ordered PtS0.8Se1.2 [P-3m1, no. 164], neutral Vac(Se) center (site 3 of 3), 60-atom supercell, elemental reference states
functional: r2SCAN+D3(BJ)-ATM+SOC
remark: doubtful: it includes the strain energy of another functional's geometry
energy of formation: 1.98 eV

ordered In0.25Ga0.25Al0.5P [I-4, no. 82], neutral P(i) center, 32-atom supercell, elemental reference states
functional: r²SCAN
energy of formation: 3.53 eV

Hf8CN7 [P2/m, no. 10], neutral Vac(N) center (site 4 of 5), 32-atom supercell, elemental reference states
functional: PET-OMAD-S (machine-learned potential)
energy of formation: 3.51 eV

BaMg2AgGa [I4mm], neutral Ga-on-Ag antisite, 25-atom cell, from the pure elements
functional: WC
remark: doubtful: it includes the strain energy of another functional's geometry
energy of formation: -0.58 eV

Pt3Rb2S4 [Fmmm, no. 69], neutral Vac(Pt) center (site 2 of 2), 36-atom supercell, elemental reference states
functional: HSE06
remark: doubtful: it includes the strain energy of another functional's geometry
energy of formation: 2.85 eV

Zr4P3S [R-3m, no. 166], neutral Vac(P) center (site 2 of 2), 32-atom supercell, elemental reference states
functional: MACE-MPA-0 (machine-learned potential)
energy of formation: 2.69 eV

InPtBa2O6 [Fm-3m, no. 225], neutral Vac(Ba) center, 30-atom supercell, elemental reference states
functional: PBEsol
energy of formation: 8.18 eV

ordered Cs0.5Rb0.5MgBi [P4mm, no. 99], neutral Vac(Rb) center, 24-atom supercell, elemental reference states
functional: r²SCAN
energy of formation: 1.78 eV